Calculated properties

ZnMg3O4 (Cmmm, orthorhombic) was studied in PBE, where its volumetric mass density equals 4.313 g cm⁻³, its average nearest-neighbor distance equals 2.122 Å, its a equals 6.035 Å, its cell length b equals 8.539 Å, its cell length c equals 3.023 Å and its smallest separation between any zinc atom and another atom equals 2.161 Å.

Within PBE, NbNi4Li3O8 (C2/m, monoclinic) (magnetic moments reversed on every other (110) plane) is found to have a largest on-site spin moment of 1.520 μB and an E − E(FM start) of -134.3 meV per Ni atom.

La2ScAlO6 (P4/mmm) was studied in PBE, where its volumetric mass density equals 6.044 g cm⁻³, its average nearest-neighbor distance equals 2.087 Å, its a equals 5.541 Å, its cell length c equals 3.989 Å and its mean distance d_avg of the 6 nearest atoms from the Sc site equals 2.031 Å.

Within r2SCAN, Cd5ZnTe6 (P31m, trigonal) (-1% equibiaxial strain in (0001)) is found to have an a of 7.846 Å, a cell length c of 7.569 Å, a volumetric mass density of 5.733 g cm⁻³, an average nearest-neighbor distance of 2.749 Å, a shortest center-to-vertex distance in the Te coordination polyhedron of 2.650 Å and a maximum first-shell bond length around tellurium of 2.840 Å.

Within r2SCAN+D3(BJ), CuAg2Br3 (P-3m1, trigonal) (remark: doubtful) is found to have an orientationally averaged effective hole mass (harmonic average) of 0.875 m_0.

A sheet of WMoTe4 (-1.5% uniaxial strain in its plane, at right angles to a shortest lattice vector) was studied in PBEsol, where its IP equals 4.8 eV.

Within PBE, MgTi2O4 (I4/mmm) is found to have a volumetric mass density of 3.923 g cm⁻³, an average nearest-neighbor distance of 1.829 Å, an a of 3.852 Å, a cell length c of 10.50 Å and a mean distance d_avg of the 9 nearest atoms from the Ti site of 2.501 Å. Measurements on MgTi2O4 (spinel, Fd-3m) find a density of 4.05 g/cm³ (pycnometry).

Mo2SSe2Te (P21/m) (-1.2% biaxial strain in the (001) plane) was studied in LAK, where its orientationally averaged effective hole mass (harmonic average) equals 1.236 m_0.